First-principles data

At the r²SCAN level, Sc2Mg3Ga6Al9 (space group R-3m) shows a magnetic moment of 0.00 μB/atom. At the r²SCAN level, K₅O (space group Pmmn) shows a magnetic moment of 0.00 μB/atom. According to r²SCAN, Nb₂TiCaBa₄O₁₂ (space group R3̄m) has a magnetic moment of 0.00 μB/atom. According to HSE, Cd₄Hg₂K₂TeSe₆ (space group P4₂nm) has a magnetic moment of 0.00 μB/atom. According to r²SCAN, Ir₂W (space group Cmcm) has a magnetic moment of 0.00 μB/atom. At the HSE06+D3 level, ordered WSe₀.₅S₁.₅ (space group P6̄m2) shows a magnetic moment of 0.00 μB/atom. According to r2SCAN+rVV10, SnMg₂Se₄ (space group Cmmm) has a magnetic moment of 0.00 μB/atom. At the r²SCAN level, Ni₄ZrScB₄C₂ (space group P4mm) shows a magnetic moment of 0.00 μB/atom. At the r²SCAN level, Sc₂Zn₂O₅ (space group R3m) shows a magnetic moment of 0.00 μB/atom. At the r²SCAN level, In₄AgRh₃ (space group P4/mmm) shows a magnetic moment of 0.00 μB/atom. At the r²SCAN level, ZrCoB4 (space group Cmmm) (remark: the magnetic order is undecided) shows a magnetic moment of 0.06 μB/atom. At the r²SCAN level, Bi₈SiF₆ (space group P1) shows a magnetic moment of 0.00 μB/atom. According to r²SCAN, MoGe₂ (space group P6₂22) has a magnetic moment of 0.00 μB/atom. According to r2SCAN+rVV10, vacancy-ordered double perovskite Cs₂TeBr₆ has a magnetic moment of 0.00 μB/atom. At the r2SCAN+rVV10 level, NbO₂ (space group I4/mmm) shows a magnetic moment of 0.00 μB/atom. According to r2SCAN+rVV10, InAs₇Se₁₂ (space group Pc) has a magnetic moment of 0.00 μB/atom. At the r2SCAN+rVV10 level, ordered Mg₀.₅Zn₀.₅SiP₂ (space group P222₁) shows a magnetic moment of 0.00 μB/atom. According to r2SCAN+rVV10, BiHf₃ (space group I4̄) has a magnetic moment of 0.00 μB/atom. At the vdW-DF3-opt2 level, CsRbCl (space group R3m) shows a magnetic moment of 0.00 μB/atom. According to HSE, WMn₂ZnN₄ (space group I4̄2m) has a magnetic moment of 0.00 μB/atom. At the HSE level, Sm₃LaO₄Te₂ (space group P4mm) (remark: 4f moments left out) shows a magnetic moment of 0.00 μB/atom. According to r2SCAN+rVV10, SiAs₄S₈ (space group I4̄) has a magnetic moment of 0.00 μB/atom. At the r²SCAN level, V₃Nb₅Ba₂O₁₁N (space group Amm2) shows a magnetic moment of 0.00 μB/atom. At the HSE06+D3 level, Ga₂HgSe₂ (space group P3̄m1) shows a magnetic moment of 0.00 μB/atom.